DFT results

[LAK on r2SCAN geometries] a-In–Ga–Zn–O with cation ratio In:Ga:Zn = 2:1:1, Zn atom (bonded to 4 O; 3.59 Å from the defect) at an O vacancy (charge 0; the missing O was bonded to 3 In and 1 Zn; nearest metals Zn at 1.7 Å, In at 2.1 Å, In at 2.1 Å, In at 2.6 Å and In at 3.5 Å) (remark: such values missed their lab check; a learned potential made the glass): quadrupole coupling C_Q of ⁶⁷Zn = 25.9 MHz
[LAK] C15 LaRh2 (Fd-3m, no. 227), r2SCAN-optimized geometry: ballistic conductance per area (across the (001) plane) = 0.443 ×10¹⁵ S/m², ballistic conductance per area (across the (110) plane) = 0.418 ×10¹⁵ S/m², ballistic conductance per area (across the (111) plane) = 0.416 ×10¹⁵ S/m²
[r2SCAN on HSE06 geometries] alpha-quartz SiO2 (P3221), Ge on Si's site next to N on O's site, charge 0, spin 1/2, about C1 symmetry, nucleus: O with 1 Si at 1.61 Å and 1 Ge at 1.73 Å, 2.84 Å from the atom with the most spin: quadrupole coupling eQVzz/h of ¹⁷O = -6.20 MHz, net spin on the atom (in its Voronoi cell) = 0.021 electrons
[DFT (r2SCAN)] amorphous In-Zn oxide (In:Zn = 1:5), O atom (bonded to 1 In and 3 Zn; 2.83 Å from the defect) at interstitial H (charge +1; as a hydroxyl; nearest metals Zn at 2.4 Å, Zn at 2.4 Å, Zn at 2.4 Å, Zn at 2.5 Å and Zn at 2.5 Å) (remark: not checked against measurements; a learned potential made the glass; without the cell's charged background, about 0.2 eV higher per unit of positive charge; with the core hole its sign may differ): initial-state O 1s binding-energy shift (relative to its element's mean in the defect-free film) = 0.44 eV, initial-state O 1s binding-energy shift (relative to the same atom without the defect) = -0.19 eV